Within r2SCAN, a neutral Ni-site vacancy in YHfNi (P4/nmm) (24-atom supercell) is found to have a mean outward shift of the defect site's first shell of neighbours of -0.062 Å and a largest shift of a host atom of 0.185 Å.
A neutral N vacancy (site 2 of 5) in GaAl4N5 (Cm) (50-atom cell) was studied in HSE06, where its mean outward shift of the defect site's first shell of neighbours equals -0.043 Å and its largest shift of a host atom equals 0.098 Å.
A neutral Pd vacancy (next to 1 Ge and 11 Pd) in Pd8Ge (I4/mmm) (27-atom cell) was studied in r2SCAN, where its mean outward shift of the defect site's first shell of neighbours equals -0.040 Å and its largest shift of a host atom equals 0.108 Å.
Within r2SCAN, a neutral Mg antisite on the Zn site in MgIrZn (C2/m) (36-atom supercell) is found to have a mean outward shift of the defect site's first shell of neighbours of 0.048 Å and a largest shift of a host atom of 0.070 Å.
Within r2SCAN, a neutral O vacancy in BaPtBiO6 (P312) (27-atom cell) is found to have a mean outward shift of the defect site's first shell of neighbours of 0.148 Å and a largest shift of a host atom of 0.504 Å.
Within r2SCAN, a neutral Ni-site vacancy in NbNi₂ (I4/mmm) (27-atom supercell) is found to have a mean outward shift of the defect site's first shell of neighbours of 0.002 Å and a largest shift of a host atom of 0.134 Å.
Within r2SCAN, a neutral Ti antisite on the Ge site in TiIrCoGe (I4̄m2) (32-atom supercell) is found to have a mean outward shift of the defect site's first shell of neighbours of 0.013 Å and a largest shift of a host atom of 0.088 Å.
Within r2SCAN, a neutral In vacancy (next to 4 As) in AgIn3As2S2 (P-4m2) (32-atom cell) is found to have a mean outward shift of the defect site's first shell of neighbours of -0.355 Å and a largest shift of a host atom of 0.356 Å.